First-principles data

Task: estimate the r²SCAN+rVV10 result for the cubic BaF2(111)/tetragonal TeO2(110) interface.
Answer: work of interfacial separation 0.308 J m⁻², shortest interfacial contact distance 2.51 angstrom and potential step due to the interface dipole -0.172 eV

Task: estimate the r²SCAN+rVV10 result for the trigonal MgO2H2(0001)/cubic ZrO2(111) interface.
Answer: work of interfacial separation 0.409 J m⁻², shortest interfacial contact distance 1.87 angstrom and potential step due to the interface dipole -0.604 eV

Q: What does r²SCAN+rVV10 give for the trigonal CaO2H2(0001)/rhombohedral NiBr2(0001) interface?
A: The work of interfacial separation is 0.249 J m⁻², the shortest interfacial contact distance is 2.94 angstrom and the potential step due to the interface dipole is -0.237 eV.

Task: estimate the r²SCAN+rVV10 result for the tetragonal Hf2Si(211)/cubic BeS(110) interface (remark: this method failed a lab check: work of separation).
Answer: work of interfacial separation 1.52 J m⁻²